Computed values

## cubic ordered BaZr0.5Ti0.5O3 (Fm-3m)
r2SCAN results
energy per atom referenced to the P4/mmm structure: -12.36 meV atom⁻¹

## tetragonal ordered PbZr0.5Ti0.5O3 (P4/mmm), Cmmm symmetry prior to relaxation
LDA results
remark: doubtful: it includes the strain energy of another functional's geometry
energy per atom referenced to the P4/mmm structure: -0.01 meV atom⁻¹